DFT results

When the elementary step cyclo[C(O)CHCH2CHCHCHCHCH]* → cyclo[C(O)CCH2CHCHCHCHCH]* + H* on the Rh(100) surface is calculated with harmonic transition-state theory on RPBE//rev-vdW-DF2, the decadic logarithm of the forward rate coefficient in s⁻¹ at 200 °C is 3.2, the decadic logarithm of the forward rate coefficient in s⁻¹ at 300 °C is 4.9, the decadic logarithm of the forward rate coefficient in s⁻¹ at 400 °C is 6.2 and the log10 of the reverse rate coefficient in s⁻¹ per surface site at 300 °C, for unit coverages of the reacting species is 8.3.
When the reaction Ir(acac)(CO)2* + H* → Ir(CO)2* + Hacac* on Ir(100) (Hacac: acetylacetone (enol), acac: acetylacetonate) is calculated with harmonic transition-state theory on RPBE//rev-vdW-DF2 (remark: the saddle is only one stage's, and another may be higher; DFT didn't follow the whole path), the log10(kf/s⁻¹) at 200 °C, per site at unit coverages is 5.2, the log10(kf/s⁻¹) at 300 °C, per site at unit coverages is 6.7, the log10(kf/s⁻¹) at 400 °C, per site at unit coverages is 7.7 and the log10 of the reverse rate coefficient in s⁻¹ per surface site at 300 °C, for unit coverages of the reacting species is 3.1.
When the RuO(CH2CHCHCH2)* fragmentation step giving RuO* + CH2CHCHCH2* on an Ru(10-15) slab is calculated with harmonic transition-state theory on optB88-vdW//rev-vdW-DF2 (remark: the same calculation in rev-vdW-DF2 missed its lab check on barriers; a bond is so stretched that an adsorbate may be little more than its pieces), the decadic logarithm of the forward rate coefficient in s⁻¹ at 400 °C is 11.2.